DFT-r2SCAN run on Sn3Os4Ru4W12Ta4Ti3 (space group No. 38) finished: volume = 15.9 Å³ per atom
r²SCAN+rVV10 run on Ga9In3O17 (space group No. 194) finished: volume = 12.5 Å³ per atom